Computed values

compound & system & method & remark & energy difference between the reversed and initial states at fixed dopant positions [meV per formula unit] & spontaneous polarization Ps (half the switched charge along c) [μC/cm2] \\
\hline
polar orthorhombic (Pca21) Hf₀.₅Zr₀.₅O₂ with Ce on 6.25% of the cation sites & +3% biaxially strained (001) film, disorder represented by a single Hf₁₅Zr₁₅Ce₂O₆₄ SQS, concerted polarization flip, polar and spacer layers exchanging roles & r2SCAN+rVV10 & not checked against measurements & -0.2 & 38.5 \\
polar Pca2₁ phase of Hf₀.₅Zr₀.₅O₂ with 6.25 cat.% Er and compensating vacancies on 1.56% of O sites & (001) epitaxial film, biaxial strain of +2%, alloy modelled by one Hf₁₅Zr₁₅Er₂O₆₃ SQS, spatially uniform switching via a tetragonal structure & r2SCAN+rVV10 & not checked against measurements; the tetragonal structure is no minimum here, so the path may pass by others & 13.1 & 42.1 \\
polar Pca2₁ phase of Hf₀.₅Zr₀.₅O₂ with 6.25 cat.% Tm and compensating vacancies on 1.56% of O sites & zero external stress, one special quasi-random Hf₁₅Zr₁₅Tm₂O₆₃ cell, domain-wall-free switching with interchange of the spacer and polar layers & r2SCAN+rVV10 & not checked against measurements & 15.2 & 49.1 \\
polar orthorhombic (Pca21) Hf₀.₅Zr₀.₅O₂ with Sn on 6.25% of the cation sites & film orientation (001), biaxial strain -2%, one Hf₁₅Zr₁₅Sn₂O₆₄ SQS, switching path: uniform, via Pbcm, oxygen through the cation planes & DFT (PBEsol) & not checked against measurements & 0.5 & 66.8 \\